transition-state theory on r2SCAN+rVV10 run on molybdenum (110) surface with an ordered (2×1) oxygen adlayer in three-fold hollows at half-monolayer coverage, tricarbonyl(trimethylenemethane)ruthenium adsorbed on a full inhibitor layer of (dimethylamino)trimethylsilane (bound by SiMe3(NMe2) → SiC3H9* + C2H6N*; 1.1 per nm²), less one molecule per cell,, 1.82 nm² cell (remark: not checked against measurements; with estimated vibrations) finished: Arrhenius parameter E_a of molecular desorption at 250 °C = 0.69 eV, log10 of the attempt frequency for molecular desorption in s⁻¹ at 250 °C = 17.6, log10 of the rate constant for non-dissociative desorption in s⁻¹ at 150 °C = 9.4, log10 of the rate constant for non-dissociative desorption in s⁻¹ at 250 °C = 10.9, log10 of the rate constant for non-dissociative desorption in s⁻¹ at 350 °C = 12.0
transition-state theory on HSE06-D3(BJ)//r2SCAN+rVV10 run on α-cristobalite SiO2(101) with 4.9 Cl per nm², RuO4 adsorbed, 1.63 nm² cell (remark: not checked against measurements) finished: Arrhenius parameter E_a of molecular desorption at 250 °C = 0.32 eV, log10 of the rate constant for non-dissociative desorption in s⁻¹ at 150 °C = 11.3, log10 of the rate constant for non-dissociative desorption in s⁻¹ at 250 °C = 12.1, log10 of the rate constant for non-dissociative desorption in s⁻¹ at 350 °C = 12.5, log10 of the rate constant for non-dissociative desorption in s⁻¹ at 450 °C = 12.8
transition-state theory on optB88-vdW//r2SCAN+rVV10 run on bare W(110) surface, Mo(C6H6)2 adsorbed on a full inhibitor layer of aniline (bound by aniline → C6H6N* + ½ H2; 2.7 per nm²), 1.48 nm² cell (remark: not checked against measurements; a structure isn't fully relaxed; with estimated vibrations) finished: Arrhenius parameter E_a of molecular desorption at 250 °C = 0.78 eV, log10 of the rate constant for non-dissociative desorption in s⁻¹ at 150 °C = 7.1, log10 of the rate constant for non-dissociative desorption in s⁻¹ at 250 °C = 8.9, log10 of the rate constant for non-dissociative desorption in s⁻¹ at 350 °C = 10.1
transition-state theory on optB88-vdW//r2SCAN+rVV10 run on bare Pt(111) surface, H2O adsorbed on a full inhibitor layer of 3-hexyne (bound by hexyne → C6H9* + ½ H2; 3.0 per nm²), 1.67 nm² cell (remark: r2SCAN+rVV10 missed its lab check on layers' densities and losses) finished: Arrhenius parameter E_a of molecular desorption at 250 °C = 0.17 eV, log10 of the rate constant for non-dissociative desorption in s⁻¹ at 150 °C = 11.7, log10 of the rate constant for non-dissociative desorption in s⁻¹ at 250 °C = 12.1, log10 of the rate constant for non-dissociative desorption in s⁻¹ at 350 °C = 12.4, log10 of the rate constant for non-dissociative desorption in s⁻¹ at 450 °C = 12.5
transition-state theory on r2SCAN+rVV10 run on Si0.5Ge0.5(100) with OH on each dimer's Si and H on its Ge, on alternate sides of the row, MoF6 adsorbed, 1.22 nm² cell (remark: not checked against measurements; an electron probably moves on adsorption; one random arrangement of the alloy) finished: Arrhenius parameter E_a of molecular desorption at 250 °C = 0.94 eV, log10 of the attempt frequency for molecular desorption in s⁻¹ at 250 °C = 15.7, log10 of the rate constant for non-dissociative desorption in s⁻¹ at 150 °C = 4.5, log10 of the rate constant for non-dissociative desorption in s⁻¹ at 250 °C = 6.7, log10 of the rate constant for non-dissociative desorption in s⁻¹ at 350 °C = 8.1, log10 of the rate constant for non-dissociative desorption in s⁻¹ at 450 °C = 9.1
transition-state theory on r2SCAN+rVV10 run on amorphous Si3N4 with 4.3 NH2 and 4.3 NH per nm², bis(ethylcyclopentadienyl)ruthenium adsorbed on a full inhibitor layer of pinacolborane (bound by HBpin + H* → BC6H12O2* + H2; 1.7 per nm²), less one molecule per cell,, 1.16 nm² cell (remark: not checked against measurements; one patch of a glass that a learned potential made; the slab has a lower form; with estimated vibrations) finished: Arrhenius parameter E_a of molecular desorption at 250 °C = 1.01 eV, log10 of the attempt frequency for molecular desorption in s⁻¹ at 250 °C = 18.2, log10 of the rate constant for non-dissociative desorption in s⁻¹ at 150 °C = 6.2, log10 of the rate constant for non-dissociative desorption in s⁻¹ at 250 °C = 8.5, log10 of the rate constant for non-dissociative desorption in s⁻¹ at 350 °C = 10.1
transition-state theory on r2SCAN+rVV10 run on bare Ru(0001) surface, bis(ethylcyclopentadienyl)ruthenium adsorbed on a full inhibitor layer of (diethylamino)trimethylsilane (bound by SiMe3(NEt2) → SiC7H18N* + ½ H2; 1.9 per nm²), 1.57 nm² cell (remark: not checked against measurements; with estimated vibrations) finished: Arrhenius parameter E_a of molecular desorption at 250 °C = 0.55 eV, log10 of the attempt frequency for molecular desorption in s⁻¹ at 250 °C = 18.2, log10 of the rate constant for non-dissociative desorption in s⁻¹ at 150 °C = 11.7, log10 of the rate constant for non-dissociative desorption in s⁻¹ at 250 °C = 13.0
transition-state theory on rev-vdW-DF2//r2SCAN+rVV10 run on bare TiN(100), bis(ethylcyclopentadienyl)ruthenium adsorbed on a full inhibitor layer of methanesulfonic acid (bound by MeSO3H → CH3SO3* + ½ H2; 5.6 per nm²), less one molecule per cell,, 1.78 nm² cell (remark: not checked against measurements; with estimated vibrations) finished: Arrhenius parameter E_a of molecular desorption at 250 °C = 0.61 eV, log10 of the rate constant for non-dissociative desorption in s⁻¹ at 150 °C = 11.0, log10 of the rate constant for non-dissociative desorption in s⁻¹ at 250 °C = 12.4
transition-state theory on ωB97M-V//r2SCAN+rVV10 run on amorphous Al2O3 surface with 7.2 F atoms per nm², tricarbonyl(trimethylenemethane)ruthenium adsorbed on a full inhibitor layer of aniline (bound by aniline → aniline*; 0.9 per nm²), 1.11 nm² cell (remark: not checked against measurements; one patch of a glass that a learned potential made; the slab has a lower form; with estimated vibrations) finished: Arrhenius parameter E_a of molecular desorption at 250 °C = 0.63 eV, log10 of the rate constant for non-dissociative desorption in s⁻¹ at 150 °C = 10.0, log10 of the rate constant for non-dissociative desorption in s⁻¹ at 250 °C = 11.5, log10 of the rate constant for non-dissociative desorption in s⁻¹ at 350 °C = 12.4
transition-state theory on rev-vdW-DF2//r2SCAN+rVV10 run on amorphous HfO2 with 6.7 OH per nm², bis(tert-butylimido)bis(dimethylamido)molybdenum adsorbed, 2.39 nm² cell (remark: not checked against measurements; one patch of a glass that a learned potential made) finished: Arrhenius parameter E_a of molecular desorption at 250 °C = 1.09 eV, log10 of the rate constant for non-dissociative desorption in s⁻¹ at 150 °C = 10.5, log10 of the rate constant for non-dissociative desorption in s⁻¹ at 250 °C = 13.0
transition-state theory on rev-vdW-DF2//r2SCAN+rVV10 run on bare Co(0001) surface, MoCl5 adsorbed on a full inhibitor layer of ethanol (bound by EtOH → C2H5O* + ½ H2; 5.4 per nm²), 1.47 nm² cell (remark: not checked against measurements; it binds more strongly between the inhibitors; the adsorbed precursor is ionized, so this holds only at about one per cell; with estimated vibrations) finished: Arrhenius parameter E_a of molecular desorption at 400 °C = 1.35 eV, log10 of the rate constant for non-dissociative desorption in s⁻¹ at 250 °C = 3.8, log10 of the rate constant for non-dissociative desorption in s⁻¹ at 400 °C = 6.8, log10 of the rate constant for non-dissociative desorption in s⁻¹ at 550 °C = 8.6
transition-state theory on rev-vdW-DF2//r2SCAN+rVV10 run on bare Cu(110) surface, MoO2Cl2 adsorbed on a full inhibitor layer of aniline (bound by aniline → C6H6N* + ½ H2; 3.7 per nm²), less one molecule per cell,, 1.08 nm² cell (remark: not checked against measurements; with estimated vibrations) finished: Arrhenius parameter E_a of molecular desorption at 400 °C = 2.02 eV, log10 of the rate constant for non-dissociative desorption in s⁻¹ at 250 °C = -2.3, log10 of the rate constant for non-dissociative desorption in s⁻¹ at 400 °C = 2.1, log10 of the rate constant for non-dissociative desorption in s⁻¹ at 550 °C = 4.8
transition-state theory on rev-vdW-DF2//r2SCAN+rVV10 run on amorphous MoO3 with 4.1 OH/nm² (model of the native oxide on Mo), tricarbonyl(trimethylenemethane)ruthenium adsorbed on a full inhibitor layer of bis(dimethylamino)dimethylsilane (bound by SiMe2(NMe2)2 + H* → SiC4H12N* + C2H7N; 2.0 per nm²), less one molecule per cell,, 1.46 nm² cell (remark: not checked against measurements; one patch of a glass that a learned potential made; the reference layer relaxed to a lower form; with estimated vibrations) finished: Arrhenius parameter E_a of molecular desorption at 250 °C = 0.66 eV, log10 of the rate constant for non-dissociative desorption in s⁻¹ at 150 °C = 9.7, log10 of the rate constant for non-dissociative desorption in s⁻¹ at 250 °C = 11.2, log10 of the rate constant for non-dissociative desorption in s⁻¹ at 350 °C = 12.2
transition-state theory on HSE06-D3(BJ)//r2SCAN+rVV10 run on amorphous TiO2 with adsorbed O-MoH(C5H5)2* (OH density 4.1 per nm²) from the reaction of molybdenocene dihydride with O-H* that releases H2, H2 adsorbed, 1.46 nm² cell (remark: not checked against measurements; one patch of a glass that a learned potential made) finished: Arrhenius parameter E_a of molecular desorption at 250 °C = 0.02 eV, log10 of the rate constant for non-dissociative desorption in s⁻¹ at 150 °C = 12.1, log10 of the rate constant for non-dissociative desorption in s⁻¹ at 250 °C = 12.2, log10 of the rate constant for non-dissociative desorption in s⁻¹ at 350 °C = 12.2, log10 of the rate constant for non-dissociative desorption in s⁻¹ at 450 °C = 12.2